vdW-DF run on LaIrAl2 [#160], (11-20) surface plane, film thickness 4.4 Å finished: work function φ = 2.55 eV
PBEsol run on SrTcO3 [#74], neutral O vacancy (6-fold site), vs. pure elements, 30 atoms/cell finished: defect formation enthalpy ΔHf = 4.20 eV
HSE06 run on Pd3ZnIn2 [#123], (110) surface plane, film thickness 11.2 Å (remark: doubtful: it includes the strain energy of another functional's geometry) finished: γ_surf = 0.98 J/m²
r²SCAN run on Hf2MoPt [Fm-3m] finished: DOS within ~0.4 eV of EF = 0.369 states/eV per atom
HSE06 run on Pt4NiCu4 [I4/mmm], (001) surface, 3.7 Å film (remark: doubtful: it includes the strain energy of another functional's geometry) finished: γ_surf = 1.59 J/m²
PBEsol run on InVO4 [#30], neutral vanadium vacancy, 24-atom supercell finished: mean radial shift ⟨Δr⟩ of the defect's first neighbours (negative if inward) = 0.218 Å, max. displacement of host atoms = 0.366 Å
r²SCAN+rVV10+SOC run on Hf2TaAu [P4/mmm], neutral Ta vacancy, 32-atom cell finished: DOS within ~0.4 eV of EF = 0.838 states/eV per atom
LDA run on InPS2Se2 [#5], (100) surface plane, film thickness 14.7 Å finished: ionization potential = 5.94 eV
PET-MAD-S 1.6 (machine-learned potential) run on Y3Sn2Ge2 [Cmcm] finished: average volume per atom = 24.7 Å^3/atom
AM05 run on Hf2NbSb [P4/mmm] finished: DOS within ~0.4 eV of EF = 0.692 states/eV per atom
SCAN run on SrRhO6At [#149] (remark: doubtful: it includes the strain energy of another functional's geometry) finished: heat of formation = -1.36 eV per atom
r²SCAN run on CsMgInAs2 [#12], neutral As vacancy (5-fold site), vs. pure elements, 30 atoms/cell finished: defect formation enthalpy ΔHf = 2.87 eV
HISS run on ZrMoS2Te2 [Cm] finished: calculated bandgap = 0.00 eV
HSE06 run on BaPd4Bi2 [#136], neutral Bi vacancy, 28-atom supercell finished: DOS within ~0.4 eV of EF = 0.428 states/eV per atom
r²SCAN run on YWN3 [Pm], C substituting for N (site 2 of 3), 1 in 21 finished: a = 4.059 Å, b lattice parameter = 3.626 Å, lattice parameter c = 5.574 Å, average distance from the dopant atom to the nearest neighboring atom = 1.859 Å, change in cell volume per atom = 0.671 %
r²SCAN run on SrMnSb2 [#129], (100) surface plane, film thickness 6.5 Å (remark: not the ground state; doubtful: it includes the strain energy of another functional's geometry) finished: γ_surf = 0.86 J/m²